DFT results

trigonal Mo1 Re1 S3 Se1 (P3m1, #156) was studied in MS2, where its electronic DOS in a window of about ±0.2 eV centered on the Fermi energy equals 0.463 states/eV per atom, its spin polarization near the Fermi level equals 28.28 % and its largest local spin magnetic moment μ_spin equals 0.473 μB.
tetragonal ordered Nb0.5Ta0.5C (P4/mmm, #123) was studied in PBE, where its electronic DOS in a window of about ±0.2 eV centered on the Fermi energy equals 0.345 states/eV per atom, its ⟨v_F⟩ equals 8.487 10⁵ m/s, its Voigt–Reuss–Hill shear modulus equals 231.9 GPa, its E_VRH equals 558.8 GPa, its elastic tensor component C11 equals 606.7 GPa and its elastic tensor component C12 equals 230.7 GPa.
Within LDA, trigonal Cd1 Cu2 O4 Sn1 (P-3m1, #164) ((11-20) biaxial strain, ε = +1.6%) (remark: doubtful: the average over energy may be far from the value at the Fermi level itself, and can even change the other way) is found to have an electronic DOS in a window of about ±0.2 eV centered on the Fermi energy of 0.547 states/eV per atom.
TaZr2C2N (P3m1) was studied in LDA, where its electronic DOS in a window of about ±0.2 eV centered on the Fermi energy equals 0.304 states/eV per atom.
trigonal Al2 Ga1 In1 Se6 (P-3m1, #164) (+3% (10-10) biaxial strain, out-of-plane dimension fixed) was studied in vdW-DF-cx, where its electronic DOS in a window of about ±0.2 eV centered on the Fermi energy equals 0.433 states/eV per atom.
Within TPSS, orthorhombic Cr1 N3 Nb1 Ti1 (Imm2, #44) is found to have an electronic DOS in a window of about ±0.2 eV centered on the Fermi energy of 0.529 states/eV per atom, a spin polarization near the Fermi level of 19.17 % and a largest local spin magnetic moment μ_spin of 2.379 μB.
Within PBEsol, cubic Ag2 Cd1 Li1 (Fm-3m, #225) (lattice fixed to that of ScAg2Cd) is found to have an electronic DOS in a window of about ±0.2 eV centered on the Fermi energy of 0.324 states/eV per atom and a ⟨v_F⟩ of 11.21 10⁵ m/s.
Within RPBE, Ti (Im-3m) is found to have an electronic DOS in a window of about ±0.2 eV centered on the Fermi energy of 2.417 states/eV per atom and a ⟨v_F⟩ of 2.806 10⁵ m/s.
Within PBE, Sr2RuHfO6 (P4/mmm) is found to have an electronic DOS in a window of about ±0.2 eV centered on the Fermi energy of 0.286 states/eV per atom.
Within PBEsol, tetragonal O4 Ta1 Ti1 (P-4m2, #115) (at 4.5 GPa) is found to have an electronic DOS in a window of about ±0.2 eV centered on the Fermi energy of 0.736 states/eV per atom, a spin polarization near the Fermi level of 80.67 % and a largest local spin magnetic moment μ_spin of 0.660 μB.
HfMnGe (P-62m) (+0.75% uniaxial strain along [0001]) was studied in PBEsol (remark: doubtful), where its electronic DOS in a window of about ±0.2 eV centered on the Fermi energy equals 0.865 states/eV per atom, its spin polarization near the Fermi level equals -18.62 % and its largest local spin magnetic moment μ_spin equals 2.207 μB.
trigonal Nb1 O6 Ta2 (P-3m1, #164) was studied in revPBE, where its electronic DOS in a window of about ±0.2 eV centered on the Fermi energy equals 0.553 states/eV per atom.
Within PBE, cubic Ce1 Mg1 (Pm-3m, #221) (+2.4% strain along the [001] axis, no transverse cell relaxation) (remark: doubtful) is found to have an electronic DOS in a window of about ±0.2 eV centered on the Fermi energy of 3.018 states/eV per atom.
rhombohedral Mo1 N1 W1 (R3m, #160) (at 3 GPa) was studied in AM05, where its electronic DOS in a window of about ±0.2 eV centered on the Fermi energy equals 0.536 states/eV per atom and its ⟨v_F⟩ equals 4.139 10⁵ m/s.
tetragonal Cu2 Te2 Tl1 (I4/mmm, #139) was studied in LDA, where its electronic DOS in a window of about ±0.2 eV centered on the Fermi energy equals 0.348 states/eV per atom.
Within PBEsol, Co2NiSi6 (I4/mmm) (+1% biaxial strain in the (001) plane) is found to have an electronic DOS in a window of about ±0.2 eV centered on the Fermi energy of 0.245 states/eV per atom, an energy relative to the unstrained structure of 1.805 meV/atom and a mean in-plane stress σ_∥ (positive = tensile) of 2.281 GPa.